First-principles data

Q: What does DFT-HSE06 give for H substituting for O (site 5 of 8) in BaHf2O5 (space group C2/m) (1 in 30)?
A: The theoretical largest gap near E$_{F}$ is 4.328 eV and the theoretical ε(lowest unoccupied) − ε(highest occupied) is 0.000 eV.